1. amorphous In-Ga mixed oxide with a molar In-to-Ga ratio of 1:1, O atom (neighbours Ga at 1.90 Å (which has 4 O), Ga at 1.94 Å (4 O), Ga at 2.03 Å (6 O), In at 2.38 Å (6 O); 3.9 Å from the defect) at an O vacancy (charge +2; the missing O was bonded to 3 Ga; nearest metals Ga at 2.2 Å, Ga at 2.2 Å, Ga at 2.8 Å, Ga at 2.9 Å and Ga at 3.5 Å): HSE06 ΔSCF on r2SCAN geometries (remark: not checked against measurements; a learned potential made the glass; without the cell's charged background, about 0.2 eV higher per unit of positive charge) core-level O 1s binding-energy shift (relative to its element's mean in the defect-free film) 1.15 eV
2. rock salt ZnO with S on 8.33% of the anion sites, stress-free, Zn48O44S4 cell: r2SCAN+rVV10 (remark: this method missed its lab check) energy relative to the wurtzite phase 229.9 meV per formula unit
3. interstitial Co atom in phosphosilicate glass with P/Si ratio 1/8, q = +1, cell-to-cell mean: DFT (r2SCAN) (remark: the glass is a bond-switching model) Bader charge of Co (at the start of migration) 0.82 e, net spin moment (at the start of migration) 2 μB, distance from Co to its nearest atom (at the start of migration) 1.96 Å, strain energy of the glass (at the start of migration) 0.54 eV
4. second transition state for cleavage of the Si-N bond in the silicon nitride cluster model SiF₃-N(SiH₃)₂ by aqueous OH⁻, 1 further explicit water, etchant at 1 mol/L, associative path; at this point: Si-N breaks and 2 H transfers: B3LYP-D4/C-PCM Si-N distance (bond to the leaving group) 2.010 Å, magnitude of the imaginary frequency 186 cm-1
5. monoclinic HfO₂, La on the Hf site paired with C on the O site, charge +3, at a 3-fold site of O, C1 symmetry, local vibrational mode: the highest of 3, mainly a stretch of O-C: RPBE at r2SCAN's lattice (remark: its lab check passed, but had no case like this) harmonic wavenumber 1296 cm-1
6. amorphous Al2O3 on amorphous InGaZnO4, O atom (bonded to 3 Al at 1.73 to 1.93 Å; 2.2 Å from the defect's centre; 2.3 Å into the amorphous Al2O3 from the interface) at an O vacancy (charge +2; 0.4 Å into the amorphous Al2O3 from the interface) in a stack: HSE06 ΔSCF (remark: atoms' shifts narrowly missed their lab check; one small model of the interface; includes a wider rearrangement of the stack; an unsure alignment; atoms move off their sites) core-level O 1s binding-energy shift (relative to the mean line inside the amorphous Al2O3 without the defect) 0.69 eV
7. hexagonal MoP [P6̄m2, #187], vacancy-mediated Na diffusion, replacing molybdenum, with a molybdenum-site vacancy as its partner: optB86b-vdW on r2SCAN geometries (remark: not checked against measurements; a structure wasn't relaxed in its final electronic state; activation energies built on it missed their lab check) migration barrier (within the (001) plane) 3.88 eV, upper bound on the migration barrier (in all three dimensions) 5.40 eV, top of the highest hop in which the guest moves (above the lowest guest-vacancy pair) 0.84 eV
8. interstitial Ir atom in hydrogenated amorphous carbon (a-C:H) containing 36 at.% H, q = 0, cell-to-cell mean: DFT (r2SCAN) (remark: the glass is a bond-switching model; charge or spin leaves the guest in some cells) Bader charge of Ir (at the start of migration) 0.38 e, net spin moment (at the start of migration) 1 μB, distance from Ir to its nearest atom (at the start of migration) 1.79 Å, strain energy of the glass (at the start of migration) 2.26 eV
9. clean (2 × 1) Si(001) surface, band of the Sn-H stretch of SnH bonded to three Si (one mode per cell) at the reacting site after the step GeH4(g) → GeH3* + H* (at the two atoms of one dimer (bare Si and bare Sn)), cell area 2.4 nm²: r2SCAN+rVV10 (remark: not checked against measurements; the product may have lower forms) infrared intensity (per cell, field normal to the surface) 33 km/mol
10. a single Ag adatom at a close-packed step of fcc Co(100): r2SCAN+rVV10 (remark: this method missed its lab check on metal adatoms) adsorption energy at the step's foot, from the free atom (negative if bound) -3.266 eV
11. (101̄4) MgCl₂, reaction Mg* + Cl* + CH3SH(g) → Mg(SCH3)* + HCl(g) at a top Mg atom (originally bonded to 5 Cl), 1.56 nm² surface cell: RPBE//r2SCAN+rVV10 (remark: not checked against measurements) reaction energy of the ligand's uptake 0.81 eV
12. reaction Ti(CH3)Cp2* → TiCp2* + CH3* on Si-terminated TiSi(210) (axes b < c < a): harmonic transition-state theory on rev-vdW-DF2 (remark: this method missed its lab check on barriers; the surface itself rearranges; only an estimate, as no saddle converged) log10 of the forward rate constant in s⁻¹ (200 °C) 5.4, log10 of the forward rate constant in s⁻¹ (300 °C) 6.7, log10 of the forward rate constant in s⁻¹ (400 °C) 7.6, log10 of the backward rate constant in s⁻¹ (300 °C, per site at unit coverages) 6.7
13. a rearranged form of fluorinated hexagonal La2O3(0001), with F, after adsorbing 1.7 HF per nm², 1.20 nm² cell: r2SCAN+rVV10 (remark: a rebuilt layer, which a real surface needn't reach) shift of the vacuum level from the unmodified surface (against the potential deep in the slab) 0.07 eV
14. Si₂H₆ on F-precovered Mo(110) (7.1 F/nm²), surface cell area 1.12 nm²: RPBE//rev-vdW-DF2 (remark: the same calculation in rev-vdW-DF2 missed its lab check on clean surfaces; the layer rearranges into a higher form than its reference, and a lower one may exist; an adsorbate has partly split; an adsorbed state may be short-lived; it may split as it lands) adsorption energy (negative if bound) -2.17 eV
15. amorphous In-Zn mixed oxide with a molar In-to-Zn ratio of 1:2, O atom (bonded to 2 In and 2 Zn; 3.07 Å from the defect) at an O vacancy holding one H (charge -1; as H on metal; the missing O was bonded to 5 Zn; nearest metals Zn at 1.8 Å, Zn at 1.9 Å, Zn at 2.1 Å, Zn at 2.2 Å and Zn at 2.3 Å): DFT (r2SCAN) (remark: not checked against measurements; a learned potential made the glass; it may ionize in a larger cell; metals trap two of the electrons, and in HSE06 such forms are almost never as stable as charge +1; without the cell's charged background, about 0.2 eV higher per unit of positive charge; with the core hole its sign may differ) initial-state O 1s binding-energy shift (relative to its element's mean in the defect-free film) 0.14 eV, initial-state O 1s binding-energy shift (relative to the same atom without the defect) 0.01 eV
16. hydroxylated α-Al₂O₃(0001) (15.3 bridging OH nm⁻²), reaction O-H* + SiMe2(OMe)2 → O-SiMe2(OMe)* + MeOH (first ligand exchange), 1.37 nm² supercell: r2SCAN+rVV10 H-O distance at the transition state (a bond that the reaction forms) 1.76 Å, Si-O distance at the transition state (a bond that the reaction forms) 1.73 Å, O-H distance at the transition state (a bond that the reaction breaks) 0.98 Å, Si-O distance at the transition state (a bond that the reaction breaks) 1.84 Å, lower bound on the transition state's imaginary frequency 943 cm-1